LDA on r2SCAN+rVV10 geometries gives V_O at the 180° domain wall parallel to (100) in the polar orthorhombic Pca2₁ phase of Hf$_{0.5}$Zr$_{0.5}$O$_{2}$ (with the tetragonal pattern reversed and the polar layers in register, cations ordered in planes that alternate along c, charge +2, defect at (0.25, 0.75, 0.25) of the non-polar parent's cell, 3-fold O site, one defect per 51 Å² of wall) (remark: not checked against measurements; the wall slides freely from some places; the wall is held partway through a step, so it depends on the defects' spacing; uncorrected for its images' field, which can attract the wall) a binding energy to the wall (positive if they attract) of 0.982 eV.
LDA on r2SCAN+rVV10 geometries predicts that substitutional F_O defect at the (100) 180° domain wall of Pca2_1 HfO$_{2}$ (with the tetragonal pattern reversed and the polar layers in register, charge +1, defect at (0.25, 0.75, 0.25) of the non-polar parent's cell, 3-fold O site, one defect per 51 Å² of wall) (remark: not checked against measurements; the wall slides freely from some places; uncorrected for its images' field, which can attract the wall) has a binding energy to the wall (positive if they attract) of 0.274 eV.
r2SCAN+rVV10 gives substitutional Ba_Hf defect at the (010) 180° domain wall of Pca2_1 Hf$_{0.5}$Zr$_{0.5}$O$_{2}$ (tetragonal mode flipped at the wall with zero polar-layer shift (local Pbca stacking), (001)-layered cations, defect charge -2, located at (0, 0, 0) of the nonpolar prototype cell, areal defect density 1/(53 Å²)) (remark: not checked against measurements; uncorrected for its images' field, which can attract the wall) a binding energy to the wall (positive if they attract) of 0.167 eV and a size of its energy difference between the two domains of 0.000 eV.
HSE06 on r2SCAN+rVV10 geometries predicts that a proton bound to oxygen at the 180-degree domain wall on (010) in polar orthorhombic (Pca21) Hf$_{0.5}$Zr$_{0.5}$O$_{2}$ (with the tetragonal pattern reversed and the polar layers in register, which is locally Pbca, cations ordered in planes that alternate along c, charge +1, defect at (0.25, 0.75, 0.25) of the non-polar parent's cell, 3-fold O site, one defect per 53 Å² of wall) (remark: not checked against measurements; uncorrected for its images' field, which can attract the wall) has a binding energy to the wall (positive if they attract) of 0.018 eV and a size of its energy difference between the two domains of 0.002 eV.
LDA on r2SCAN+rVV10 geometries predicts that a dopant–vacancy pair (Y on the Hf site, O vacancy) at the head-to-tail 90° (011) domain wall in the Pca21 phase of HfO$_{2}$ (a twin that exchanges b and c, by the operation (a,c,b), charge +1, defect at (0, 0, 0) and (0.25, -0.25, -0.25) of the non-polar parent's cell, 3-fold O site, one defect per 74 Å² of wall) (remark: not checked against measurements; the periodic cell distorts the wall's potential step; the wall slides freely from some places; uncorrected for its images' field, which can attract the wall) has a binding energy to the wall (positive if they attract) of 0.726 eV.
PBEsol on r2SCAN+rVV10 geometries predicts that Ge_Al at the 180° domain wall parallel to (10$\bar{1}$0) in hexagonal wurtzite AlN (IDB* boundary (zigzag), defect carrying charge +1, sheet density of one defect per 93 Å²) (remark: not checked against measurements; uncorrected for its images' field, which can attract the wall) has a binding energy to the wall (positive if they attract) of 0.015 eV and a size of its energy difference between the two domains of 0.000 eV.
HSE06 on r2SCAN+rVV10 geometries predicts that paired Sc_Al substituents at the 180° DW on (10$\bar{1}$0) in wz-AlN (IDB* (zigzag) domain wall, defect charge 0, positions (0.333, 0.667, 0) and (-0.333, 0.333, -0.5) in units of the non-polar parent lattice vectors, 93 Å² of wall per defect) (remark: not checked against measurements) has a binding energy to the wall (positive if they attract) of 0.158 eV and a size of its energy difference between the two domains of 0.000 eV.
PBEsol on r2SCAN+rVV10 geometries gives La in place of Hf paired with a vacancy of O at the 180° domain wall on (100) in polar orthorhombic (Pca21) Hf0.5Zr0.5O2 (with the tetragonal pattern reversed and the polar layers in register, cations ordered in planes that alternate along c, charge +1, defect at (0, 0, 0) and (0.25, -0.25, 0.25) of the non-polar parent's cell, 3-fold O site, one defect per 51 Å² of wall) (remark: not checked against measurements; the defect changes its form as the wall passes; a layer can be half reversed, so the wall's places are only nominal; the defect's form is only metastable; the wall slides freely from some places; uncorrected for its images' field, which can attract the wall) a binding energy to the wall (positive if they attract) of 1.344 eV.
PBEsol on r2SCAN+rVV10 geometries gives substitutional F_O defect at the (010) 180° domain wall of Pca2_1 Hf$_{0.5}$Zr$_{0.5}$O$_{2}$ (with the tetragonal pattern reversed and the polar layers in register, which is locally Pbca, cations ordered in planes that alternate along c, charge +1, defect at (0.25, 0.75, 0.25) of the non-polar parent's cell, 3-fold O site, one defect per 53 Å² of wall) (remark: not checked against measurements; uncorrected for its images' field, which can attract the wall) a binding energy to the wall (positive if they attract) of 0.004 eV and a size of its energy difference between the two domains of 0.000 eV.
LDA on r2SCAN+rVV10 geometries gives a proton bound to O at the 180° domain wall on (100) in tetragonal BaTiO3 (with a and b clamped to SrTiO3, charge +1, defect at (0, 0.5, 0.5) of the non-polar parent's cell, one defect per 65 Å² of wall) (remark: not checked against measurements; uncorrected for its images' field, which can attract the wall) a binding energy to the wall (positive if they attract) of 0.016 eV and a size of its energy difference between the two domains of 0.000 eV.
LDA on r2SCAN+rVV10 geometries predicts that Si substituting for Hf paired with an O vacancy at the 180° domain wall on (010) in polar orthorhombic (Pca2₁) Hf$_{0.5}$Zr$_{0.5}$O$_{2}$ (with the tetragonal pattern reversed and the polar layers in register, which is locally Pbca, cations ordered in planes that alternate along c, charge 0, defect at (0, 0, 0) and (0.25, -0.25, 0.25) of the non-polar parent's cell, 3-fold O site, one defect per 53 Å² of wall) (remark: not checked against measurements; the defect partly reverses its neighbours) has a binding energy to the wall (positive if they attract) of -0.023 eV and a size of its energy difference between the two domains of 0.001 eV.
HSE06 on r2SCAN+rVV10 geometries gives Ta in place of Al at the 180° domain wall on (21-30) in wurtzite AlN (an IDB* with a kink every 2½ cells, whose step moves those kinks, charge +2, one defect per 82 Å² of wall) (remark: not checked against measurements; uncorrected for its images' field, which can attract the wall) a binding energy to the wall (positive if they attract) of 0.105 eV and a size of its energy difference between the two domains of 0.000 eV.